First-principles data

compound, space group, theory, result
V-Co compound V7Co, I4/mmm, r2SCAN, V 3d partial density of states at the Fermi level per eV per V atom 0.83; Co 3d partial density of states at the Fermi level per eV per Co atom 0.47
calcium lanthanum titanium oxide (CaLa3Ti4O12), Pm, r²SCAN+U, formation energy per atom -3.54 eV/atom
Hf-Os-Al compound Hf6Os7Al16, Fm-3m, r2SCAN, imaginary part of the interband dielectric function at 0.5 eV 82; imaginary part of the interband dielectric function at 0.75 eV 75; imaginary part of the interband dielectric function at 1 eV 48; imaginary part of the interband dielectric function at 1.25 eV 29; imaginary part of the interband dielectric function at 1.5 eV 19; imaginary part of the interband dielectric function at 2 eV 16
cesium silver aluminum antimonide (Cs2AgAlSb2), Ibam, r²SCAN+rVV10, shortest Al–Sb bond length 2.74 Å; shortest Ag–Sb bond length 2.96 Å; shortest Cs–Sb bond length 3.72 Å
C12H11BrO4, P-1, r²SCAN+rVV10, elastic modulus c24 4.6 GPa; elastic modulus c25 -0.6 GPa; elastic modulus c26 -3.8 GPa; elastic modulus c34 0.9 GPa; elastic modulus c35 2.9 GPa; elastic modulus c36 1.7 GPa
Pd-Au-Sn compound Pd2AuSn, Fm-3m, r2SCAN, volume per atom 16.8 Å3/atom
potassium tantalum vanadium oxide (K2TaVO6), P4mm, r2SCAN, formation energy per atom -2.67 eV/atom
lithium thallium lead chloride (LiTlPbCl6), P-31c, r²SCAN+rVV10 shifted to the HSE06 gap, direct optical absorption onset E_onset at 1 μm⁻¹ 2.88 eV; theoretical offset of the absorption onset above the band gap 0.09 eV; direct optical absorption onset E_onset at 10 μm⁻¹ 3.03 eV; direct contribution to the absorption coefficient at 589 nm 0.00 per μm; ideal solar cell efficiency for a 0.5 μm thick absorber with direct absorption only 5.7 %
Pd4GeSe8, R-3m, r2SCAN, "unscreened plasma frequency 3.18 eV; vF,rms 4.65 ×10⁵ m/s; resistivity–mean free path product (ρλ) 24.8 ×10⁻¹⁶ Ω m²; minimum plasma energy ħω_p 3.15 eV; highest plasma frequency ωp in any direction 3.20 eV; ρ0λ along the best axis 24.5 ×10⁻¹⁶ Ω m²"
La3InS6, P21212, r2SCAN, r²SCAN energy gap without spin-orbit interaction 1.40 eV
Ca-La-Pd compound CaLaPd10, Pmmm, r2SCAN, imaginary part of the interband dielectric function at 3 eV 12; imaginary part of the interband dielectric function at 5 eV 6.1
yttrium tin nitride (Y4Sn2N), I4/mmm, r2SCAN, "unscreened plasma frequency 2.21 eV; vF,rms 2.43 ×10⁵ m/s; resistivity–mean free path product (ρλ) 27.4 ×10⁻¹⁶ Ω m²; minimum plasma energy ħω_p 1.99 eV; highest plasma frequency ωp in any direction 2.31 eV; ρ0λ along the best axis 24.8 ×10⁻¹⁶ Ω m²"
Sc2Co2Ge2C, C2/m, r2SCAN, "unscreened plasma frequency 2.92 eV; vF,rms 2.91 ×10⁵ m/s; resistivity–mean free path product (ρλ) 17.8 ×10⁻¹⁶ Ω m²; minimum plasma energy ħω_p 1.97 eV; highest plasma frequency ωp in any direction 3.42 eV; ρ0λ along the best axis 13.5 ×10⁻¹⁶ Ω m²"
strontium lanthanum silver telluride (SrLaAgTe3), Cmcm, r²SCAN+rVV10, energy offset between the first and second valence bands 0.00 eV
Y6GeAs5, C2/m, r2SCAN, imaginary part of the interband dielectric function at 0.5 eV 26; imaginary part of the interband dielectric function at 0.75 eV 19; imaginary part of the interband dielectric function at 1 eV 12; imaginary part of the interband dielectric function at 1.25 eV 11; imaginary part of the interband dielectric function at 1.5 eV 10; imaginary part of the interband dielectric function at 2 eV 7.9
Nb-Ni-Ru compound Nb5NiRu6, Immm, r2SCAN, Nb 4d partial density of states at the Fermi level per eV per Nb atom 0.69; Ni 3d partial density of states at the Fermi level per eV per Ni atom 0.60; Ru 4d partial density of states at the Fermi level per eV per Ru atom 0.55
calcium bismuth tantalum oxide (CaBiTaO6), P-31c, r2SCAN, "B/G 2.18; P-wave velocity VP 4.80 km s⁻¹; transverse speed of sound 2.56 km s⁻¹; mean acoustic wave velocity 2.86 km s⁻¹; θ_Debye 353 K; κph,min 0.95 W/m-K"
Ca-Cu-Zn compound Ca2Cu5Zn5, Pmmm, r2SCAN, volume per atom 15.8 Å3/atom
sodium hafnium phosphide (Na8HfP4), Fd-3m, r2SCAN, average Bader charge of Na 0.81 e; average Bader charge of Hf 1.64 e; average Bader charge of P -2.02 e
nickel zinc arsenide (Ni8Zn2As), Immm, r2SCAN, mean Bader basin volume V_Bader of Ni 11.5 Å3; mean Bader basin volume V_Bader of Zn 10.8 Å3; mean Bader basin volume V_Bader of As 13.8 Å3
Ta-V-Cr-Al compound Ta3VCr7Al, P3m1, r2SCAN, mean Bader basin volume V_Bader of Ta 15.7 Å3; mean Bader basin volume V_Bader of V 11.8 Å3; mean Bader basin volume V_Bader of Cr 13.3 Å3; mean Bader basin volume V_Bader of Al 10.7 Å3
iron platinum, C2/m, r2SCAN, imaginary part of the interband dielectric function at 3 eV 16; imaginary part of the interband dielectric function at 5 eV 7.1
Co-Zn compound CoZn6, Cmmm, r2SCAN, largest sphere-integrated spin magnetic moment 1.17 Bohr magnetons
ordered Ba0.5Ca0.5Te, C2/m, r²SCAN+rVV10, per-atom electron population of the occupied Ba(5p) states 6.0; occupied Ba 5p band center relative to the valence band maximum -12.64 eV; per-atom electron population of the occupied Te(5s) states 1.9; occupied Te 5s band center relative to the valence band maximum -9.66 eV; per-atom electron population of the occupied Te(5p) states 5.4; occupied Te 5p band center relative to the valence band maximum -1.31 eV